DFT results

Formula & Space group & Case & Theory & Principal ¹³C hyperfine value (smallest in size) [MHz] & Principal ¹³C hyperfine value (middle in size) [MHz] & Principal ¹³C hyperfine value (largest in size) [MHz] & Core-polarization part of the isotropic ¹³C hyperfine coupling [MHz] \\
\hline
4H-SiC & P6$_3$mc, #186 & (N$_\text{C}$ + V$_\text{Si}$) complex, 4H polytype, charge -1, spin 1, on the hexagonal site of C and the quasi-cubic site of Si, about Cs symmetry, nucleus: C with 4 Si at 1.87 to 1.90 Å, 2.95 Å from the atom with the most spin, mean of 2 alike & HSE06 hybrid DFT & 3.58 & 3.60 & 11.6 & -2.77 \\